Computed values

| Formula | Space group | Functional | Mean Bader basin volume (Rb) [Å³] | Mean Bader basin volume (Cd) [Å³] | Mean Bader basin volume (Zn) [Å³] | Mean Bader basin volume (O) [Å³] |
|---|---|---|---|---|---|---|
| Rb2CdZn2O4 | C2/m, monoclinic | r²SCAN | 23.7 | 15.2 | 10.7 | 15.1 |